Q: What does HSE06 hybrid DFT give for HfTiS₄ in Imma?
A: The calculated band gap is 0.50 eV.